DD-RSH-CAM gives tantalum replacing silicon (Ta_Si) in silicon carbodiimide nitride (Aea2) a nearest-neighbour distance d_NN of Ta (neighbour: N), charge +1 of 1.89 Å, a displacement of Ta from the lattice site in charge state +1 of 0.12 Å, a nearest-neighbour distance d_NN of Ta (neighbour: N), charge 0 of 1.96 Å, a displacement of Ta from the lattice site in charge state 0 of 0.23 Å, a nearest-neighbour distance d_NN of Ta (neighbour: N), charge -2 of 1.84 Å and a displacement of Ta from the lattice site in charge state -2 of 0.40 Å.

HSE06 hybrid DFT predicts that phosphorus on the indium site next to phosphorus on the indium site (P_In–P_In) in indium(III) phosphide (most stable geometry for each charge state) has a change in defect formation energy at -1.5% volumetric strain under hydrostatic deformation, charge state +2, Fermi level at the VBM of -186 meV, a change in defect formation energy at +1.5% volumetric strain under hydrostatic deformation, charge state +2, Fermi level at the VBM of 169 meV, a formation energy shift for q = +2 at E_F = E_V under -2% in-plane biaxial strain on (001), energetically preferred orientation of -217 meV, a formation energy shift for q = +2 at E_F = E_V under +2% in-plane biaxial strain on (001), energetically preferred orientation of 244 meV, a ΔE_form (-1% strain, uniaxial stress ∥ [110], q = +2, E_F at VBM, most stable orientation) of -2 meV and a ΔE_form (+1% strain, uniaxial stress ∥ [110], q = +2, E_F at VBM, most stable orientation) of -34 meV.

DFT-LDA predicts that monoclinic (P21/c) HfO2 with Ba on 6.25% of the cation sites and W on 6.25% of the cation sites (stress-free, one quasi-random Hf28Ba2W2O64 cell) (remark: not checked against measurements) has a theoretical band gap (counting any defect levels) of 2.16 eV.

PW6B95-D3(BJ)//ωB97X-D3(BJ) predicts that the reactant complex of the gas-phase protolysis Co(tmeda)Cl2 + (CH3)3CNH2 → Co((CH3)3CNH)(tmeda)Cl + HCl (quartet; tmeda: tetramethylethylenediamine) (remark: not checked against measurements) has a 298 K enthalpy referenced to the isolated reactants of -56.1 kJ/mol.

RPBE//r2SCAN+rVV10 gives the etch step *RuF3 + *F → RuF4(g) (the Ru is an adatom, and takes F from the terrace) on RuAl(110) with 4.0 F per square nanometre adsorbed on its terrace (surface unit cell of 1.00 nm²) (remark: not checked against measurements; its electronic state is in doubt; r2SCAN+rVV10's magnetism here may be an artefact; the open-shell product is less sure) an overall barrier height with desorption, max(E_j − E_i) for state j after state i of 3.98 eV.

HSE06 hybrid DFT predicts that lead replacing silicon (Pb_Si) in beta-trisilicon tetranitride (P6_3/m) (charge -1, spin 1/2, about Cs symmetry, nucleus: Si with 4 N at 1.66 to 1.77 Å, 3.08 Å from the atom with the most spin, mean of 2 alike) (remark: this charge is never the stable one) has a ∫(ρ↑ − ρ↓) dV over the atom's Voronoi cell of 0.006 electrons, an atomic s spin population ρ_s (PAW sphere) of -0.001 electrons, a local p-channel spin population (PAW-sphere projection) of 0.001 electrons and a d-orbital spin population in the atom's PAW sphere of 0.002 electrons.

r2SCAN+rVV10 gives a cubic GaN (110) slab model (rock salt, Fm-3m, 10 cation layers, no substrate) (2 by 2 cell, each surface having taken up 5 H2O for every 50 Å²) (remark: not checked against measurements) a Δd_1,2/d_bulk (cation layers counted from the surface, average of both surfaces) of 31.4 %, a Δd_2,3/d_bulk (cation layers counted from the surface, average of both surfaces) of 3.2 %, a Δd_3,4/d_bulk (cation layers counted from the surface, average of both surfaces) of -0.9 %, a Δd_4,5/d_bulk (cation layers counted from the surface, average of both surfaces) of 0.3 % and a Δd_5,6/d_bulk (cation layers counted from the surface, average of both surfaces) of -0.5 %.

r2SCAN+rVV10 gives hexafluoroacetylacetone (enol) adsorbed on bare Pd(111) (coverage 0.95 per nm², intact) (remark: this method missed its lab check) an adsorption energy, negative when adsorption is favourable of -1.84 eV.

ωB97M-V/SMD//B3LYP-D4 with 12 explicit outer waters predicts that the displacement of 5 H2O from [Cu(H2O)6]²⁺(aq) by C6H15NO3(aq) to form [Cu(C6H15NO3)(H2O)]²⁺(aq) (ligand, in any protonation state: triethanolamine) (remark: this method missed its lab check; the method's mean absolute error on like measurements is 2.5 log units) has a common logarithm of the equilibrium binding constant at 25 °C of 10.0 and a standard reaction Gibbs energy at 25 °C of -56.8 kJ/mol.

r2SCAN meta-GGA predicts that oxygen diffusing interstitially in tantalum diboride (P6/mmm) (highest saddle point along the three-dimensional migration path, O adjacent to 2 B and 3 Ta) (remark: the real crystal is probably full of vacancies, unlike this ideal one) has a lower O vibrational frequency ħω normal to the jump path in a rigid host lattice of 84 meV and a higher vibrational energy ħω of O perpendicular to the migration path (host atoms fixed) of 84 meV.

LAK on r2SCAN geometries predicts that an O atom (bonded to 1 In, 1 Ga and 1 Zn; 2.72 Å from the defect) at interstitial H (charge -1; as H on metal; nearest metals Ga at 1.6 Å, Zn at 2.2 Å, Zn at 2.6 Å, Ga at 3.1 Å and Ga at 3.2 Å) in amorphous phase of In-Ga-Zn-O with 1:2:1 cation stoichiometry (remark: such values missed their lab check; a learned potential made the glass; usually not the lowest form at this charge; includes a lasting rearrangement of the glass) has a nuclear quadrupole coupling constant C_Q of ¹⁷O of 5.16 MHz.

HSE06 + one-dimensional multiphonon theory predicts that bismuth replacing yttrium (Bi_Y) in C-type yttrium(III) oxide (6-coordinate Y site, mean Y–O bond length 2.28 Å, spin-only moments 1 μB (charge -1) and 0 μB (charge -2), charge -1 in a higher-lying local minimum) (remark: one charge is never the lowest (negative U); other routes probably dominate; such values missed their lab check badly, and real capture can be far faster) has a direct non-radiative multiphonon capture cross-section for electrons at 300 K, defect initially in charge state -1 of 9e-18 cm², a direct non-radiative multiphonon capture cross-section for electrons at 150 K, defect initially in charge state -1 of 3.2e-18 cm², a direct non-radiative multiphonon capture cross-section for electrons at 450 K, defect initially in charge state -1 of 1.3e-17 cm², a nonradiative electron capture coefficient at 300 K, direct multiphonon emission, for a center initially in charge state -1 of 1.5e-10 cm³/s and a thermal activation energy of σ_n near 300 K, electron capture at q = -1 of 0.03 eV.